Calculated properties

Within optB88-vdW, C4 Ge4 Si5 Zr3 (space group P3m1) (at a pressure of 5 GPa) is found to have an average DOS within approximately ±0.4 eV of the Fermi level of 0.241 states/eV per atom.

Within DFT-PBE, Ge3C (space group Cm) is found to have an average DOS within approximately ±0.4 eV of the Fermi level of 0.149 states/eV per atom.

Within DFT-r2SCAN, Nb1 Ni1 O4 (space group Immm) (using the FeNbO4 cell parameters) is found to have an average DOS within approximately ±0.4 eV of the Fermi level of 0.305 states/eV per atom and a largest atomic spin magnetic moment of 0.935 μB.

Co1 Mn1 P1 (space group Pnma) was studied in DFT-PBEsol, where its average DOS within approximately ±0.4 eV of the Fermi level equals 0.585 states/eV per atom, its spin polarization around the Fermi energy equals -12.74 % and its largest atomic spin magnetic moment equals 2.318 μB.

Within vdW-DF, Au4 In6 Rb1 (space group P-6m2) is found to have an average DOS within approximately ±0.4 eV of the Fermi level of 0.340 states/eV per atom.

B3 In4 P7 (space group R3m) was studied in PBE+D3(BJ), where its average DOS within approximately ±0.4 eV of the Fermi level equals 0.060 states/eV per atom.

HfZrN2 (space group P-6m2) was studied in LAK, where its average DOS within approximately ±0.4 eV of the Fermi level equals 0.247 states/eV per atom.

Within DFT-PBEsol, C2 Ta3 W1 (space group P3m1) is found to have an average DOS within approximately ±0.4 eV of the Fermi level of 0.311 states/eV per atom.

Within LAK, Mo2 N3 W1 (space group P63/mmc) (at a pressure of 7.5 GPa) is found to have an average DOS within approximately ±0.4 eV of the Fermi level of 0.434 states/eV per atom.

Al1 Cr4 S8 (space group F-43m) (using the Mo4AlS8 cell parameters) was studied in DFT-PBEsol, where its average DOS within approximately ±0.4 eV of the Fermi level equals 0.629 states/eV per atom, its spin polarization around the Fermi energy equals -11.67 % and its largest atomic spin magnetic moment equals 1.961 μB.

ZrTi7N4 (space group Cm) (+2% biaxial strain in the (001) plane) was studied in PW91, where its average DOS within approximately ±0.4 eV of the Fermi level equals 0.565 states/eV per atom, its strain energy equals 10.22 meV/atom and its mean biaxial stress (tension positive) equals 6.339 GPa.

Within PW91, Co3 Se4 (space group Fd-3m) (using the Co3S4 cell parameters) is found to have an average DOS within approximately ±0.4 eV of the Fermi level of 0.499 states/eV per atom.

Within DFT-PBE, Mg10GaAs (space group Amm2) (remark: doubtful) is found to have an average DOS within approximately ±0.4 eV of the Fermi level of 0.361 states/eV per atom.

Bi1 Pt1 Sb1 (space group R3) (-1% biaxial strain parallel to (0001)) was studied in DFT-PBE, where its average DOS within approximately ±0.4 eV of the Fermi level equals 0.320 states/eV per atom, its strain energy equals 1.848 meV/atom and its mean biaxial stress (tension positive) equals -1.307 GPa.

Ir2AgCuAl12 (space group P3m1) (at 5 GPa) was studied in WC, where its average DOS within approximately ±0.4 eV of the Fermi level equals 0.344 states/eV per atom.

As measured, Fe (γ (fcc), Fm-3m) has an ordered moment of 0.7 μB (for Fe, approximate, metastable γ-Fe at low temperature). Within DFT (LDA), Fe (space group I-43m) is found to have an average DOS within approximately ±0.4 eV of the Fermi level of 1.556 states/eV per atom, a spin polarization around the Fermi energy of 3.57 % and a largest atomic spin magnetic moment of 1.912 μB.

Within rVV10, S10 Sn4 Ta1 (space group P-3m1) (uniaxial [1-100] strain of +1.6%, laterally clamped) is found to have an average DOS within approximately ±0.4 eV of the Fermi level of 0.184 states/eV per atom, a strain energy of 2.287 meV/atom and a uniaxial stress (tension positive) of 1.909 GPa.

Within DFT-PBEsol, Nb1 Si8 Ti2 V1 (space group C222) is found to have an average DOS within approximately ±0.4 eV of the Fermi level of 0.317 states/eV per atom.

Within DFT-PBEsol, Fe2 Mn1 O4 (space group F-43m) is found to have an average DOS within approximately ±0.4 eV of the Fermi level of 0.815 states/eV per atom and a spin polarization around the Fermi energy of -14.01 %.

In (space group R-3m) was studied in DFT-r2SCAN, where its average DOS within approximately ±0.4 eV of the Fermi level equals 0.405 states/eV per atom.

S8 Ta1 W3 (space group Pmm2) (biaxially strained by +2% in the (010) plane, cell otherwise fixed) was studied in DFT (LDA), where its average DOS within approximately ±0.4 eV of the Fermi level equals 0.208 states/eV per atom.

C11 Pb1 (space group P-6m2) was studied in GFN1-xTB (tight binding), where its average DOS within approximately ±0.4 eV of the Fermi level equals 0.100 states/eV per atom.

Mo1 O6 Te1 (space group P21/m) was studied in rev-vdW-DF2 (remark: doubtful), where its average DOS within approximately ±0.4 eV of the Fermi level equals 0.144 states/eV per atom.

Within GFN1-xTB (tight binding), Nb1 Re1 S8 W2 (space group Pmm2) (-0.8% biaxial strain parallel to (010)) (remark: doubtful: it relaxed to a cell whose proportions differ from the given one's by over 8%) is found to have an average DOS within approximately ±0.4 eV of the Fermi level of 0.471 states/eV per atom, a strain energy of 1.114 meV/atom and a mean biaxial stress (tension positive) of -1.418 GPa.